1. cubic rocksalt (B1) Ga0.75Sc0.25N with 4.17% lanthanum substitution on the cation sublattice, zero stress, one Ga34Sc12La2N48 special quasirandom structure (SQS): r2SCAN+rVV10 Bader charge of Ga (average) 1.65 e, Bader charge of Sc (average) 1.92 e, Bader charge of La (average) 1.87 e, Bader charge of N (average) -1.72 e
2. bare (100) surface of TiN, ordered monolayer of the phosphonic acid C6H7O3P (R-PO(OH)2 → RPO3H* + ½ H2, R = phenyl), coverage 3.74 molecules nm⁻², 1 per surface cell: optB88-vdW on rev-vdW-DF2 geometries (remark: not checked against measurements) average reaction energy per adsorbate (uncoated surface and gas as reference, negative = favourable) -3.71 eV
3. gas-phase electron-impact dissociative ionization B(SH) + e⁻ → B⁺ + SH + 2e⁻: ωB97M-V//ωB97X-D3(BJ) (remark: not checked against measurements) 0 K thermochemical threshold energy 12.43 eV
4. reaction Ni(acac)* → Ni(CH3C(O)CHC(CH2)O)* + H* on Si-terminated NiSi2(111), acac: acetylacetonate: r2SCAN+rVV10//rev-vdW-DF2 (remark: the same calculation in rev-vdW-DF2 missed its lab check; the barrier may be far too high, as the path may not begin at the reactant's lowest pose) forward activation barrier from the adsorbed reactant 1.23 eV
5. 2L InSe in the parallel AbbA BccB structure, registry given bottom first, anions in caps, symmetric dual-gate FET doping, electronic T = 300 K, frozen ions, top-minus-bottom vacuum offset with both sides extrapolated to the slab center (halfway between the outermost atoms): rev-vdW-DF2 with spin-orbit coupling (remark: the same calculation in r2SCAN+rVV10 missed its lab check) electrostatic potential step Δφ at a 2D hole density of 3×10¹³ cm⁻² -9.0 mV, electrostatic potential step Δφ at a 2D hole density of 1×10¹³ cm⁻² -9.4 mV, electrostatic potential step Δφ at a 2D hole density of 0.3×10¹³ cm⁻² -9.7 mV, potential step at zero carrier density -9.8 mV, potential step at an n-type carrier density of 0.3×10¹³ cm⁻² -11.0 mV, potential step at an n-type carrier density of 1×10¹³ cm⁻² -13.3 mV
6. thermal ALD of Ru on Ru(0001) from Ru(EtCp)(dmpd), then O2, then CH3OH, doses: 10 Pa for 2 s then 100 Pa for 10 s then 100 Pa for 10 s, with 5 s purges, dmpd: 2,4-dimethylpentadienyl: a mean-field microkinetic model on r2SCAN+rVV10//rev-vdW-DF2 (worse than guessing on published processes) (remark: this model missed its lab check; the model has no sink for the precursor's carbon, so any that stays limits growth; no sign that the precursor is stable) upper temperature limit of the ALD window (scanned from 50 to 400 °C) 400 °C
7. low quartz (silica), H_{i}-O_{i} pair, charge 0, spin 1/2, about C1 symmetry, nucleus: O with 1 H at 0.98 Å and 1 Si at 1.95 Å, part of the defect and with the most spin: r2SCAN on HSE06 geometries (remark: in a test radical the isotropic part was over 25% off the all-electron value) isotropic part of the ¹⁷O hyperfine tensor -88.8 MHz, anisotropic ¹⁷O hyperfine coupling constant b (A∥ = a + 2b) -117 MHz
8. polar orthorhombic Hf0.5Zr0.5O2 with Ti substituting for 12.5% of the cations, no applied stress, one quasirandom Hf14Zr14Ti4O64 supercell, single-domain homogeneous reversal by way of the T phase (P4_2/nmc): DFT (LDA) (remark: not checked against measurements; the tetragonal structure is distorted) polarization switching barrier 56.2 meV per formula unit, ΔE between final and initial polarization states, E_final − E_initial, with dopants kept on their original sites 2.3 meV per formula unit, half of the polarisation reversal 2P_s along the c-axis 58.2 μC/cm²
9. amorphous In-Ga-Zn oxide (In:Ga:Zn = 2:1:1), O atom (bonded to 3 In and 1 Zn; 3.80 Å from the defect) at interstitial H (charge +1; as a hydroxyl; nearest metals Zn at 2.2 Å, Ga at 2.4 Å, Zn at 2.4 Å, In at 2.6 Å and In at 2.8 Å): LAK on r2SCAN geometries (remark: such values missed their lab check; a learned potential made the glass) nuclear quadrupole coupling constant C_Q of ¹⁷O -3.86 MHz
10. beta-gallium oxide, N_{O}, charge 0, spin 1/2, on the O site with 3 Ga at a mean 1.87 Å, about Cs symmetry, nucleus: Ga with 5 O at 1.95 to 2.11 Å and 1 N at 1.96 Å, 1.96 Å from the atom with the most spin: DD-PBE0 on HSE06 geometries ⁶⁹Ga nuclear quadrupole coupling eQV_zz/h -23.5 MHz, atomic spin population (Voronoi partitioning) -0.004 electrons
11. (100)-(2×1) Si0.5Ge0.5 with one Cl on each dimer atom, etch step (*Ge)(*Si)SiCl2 + HCl(g) → (*Ge)SiCl3 + *SiH (HCl breaking the Si-Si back bond; once the site has reacted with 1 Cl2), cell area 1.22 nm²: r2SCAN+rVV10 (remark: includes the strain of a crowded layer; one random arrangement of the alloy) zero-point correction to the activation barrier from the adsorbed state -0.05 eV, ZPE correction to the transition-state energy (vs. separated reactants) -0.02 eV, zero-point energy change upon adsorption prior to reaction 0.03 eV, zero-point energy correction to the reaction energy, from separated reactants to product 0.08 eV
12. gaseous In(OH)3, name: trihydroxoindium: PBE0-D3(BJ)//ωB97X-D3(BJ) (remark: not checked against measurements) IE_v 10.84 eV, IE_ad 10.10 eV, vertical electron affinity (VEA) 0.51 eV, EA (adiabatic) 1.31 eV, vertical detachment energy of the anion 2.46 eV
13. wurtzite AlN (P63mc), Zr on Al's site next to a vacancy of Al, in its lowest form at each charge: DD-r2SCAN (remark: not checked against measurements) minimum principal component of the elastic dipole tensor, charge state -2, Fermi level at the valence band maximum (positive for expansion) -11.0 eV, intermediate principal value of the elastic dipole tensor (positive = expansive) for charge state -2, Fermi level at the VBM 29.4 eV, highest principal component of the elastic dipole tensor, P_max (charge state -2, Fermi level at the valence band maximum, positive for expansion of the host) 32.2 eV
14. gaseous SiH(NiPr2), name: (diisopropylamido)hydridosilicon: ωB97M-V//ωB97X-D3(BJ) (remark: not checked against measurements) IE_v 8.22 eV, IE_ad 7.74 eV
15. triniobium aluminide (Pm-3n, No. 223), jump of one matrix niobium atom into an adjacent vacant niobium site, jump vector (-0.25, 0.5, -0.25) in fractional coordinates, jump length 3.18 Å: DFT-PBEsol (remark: not checked against measurements; the lattice has imaginary phonons in one or more functionals) migration barrier 1.34 eV
16. monolayer MoS2, after replacing 11.5 S per nm² by 2 O each, 1.40 nm² cell: r2SCAN+rVV10 (remark: a rebuilt layer, which a real surface needn't reach; from a provisional projection) mean ICOHP per O–Mo bond for added O coordinated to 2 Mo and lying more than 0.6 Å below at least one of them -5.36 eV, average ICOBI(O–Mo) (added O bound to 2 Mo, one or more of which sit over 0.6 Å above it) 0.75